DFT results

Cs₄PbGe₃Sb₄ (space group Cm, #8) was studied in PET-MAD-S 1.6+D3(BJ) (machine-learned potential), where its bulk modulus B0 equals 23 GPa.